Simulation summary

Formula & Space group & Case & Functional & Remark & Specific surface energy [J m⁻²] \\
\hline
Al4 Au1 Pd1 Y2 & Amm2 & (010) surface plane, 6.5 Å film & HSE06 & doubtful: it includes the strain energy of another functional's geometry & 1.57 \\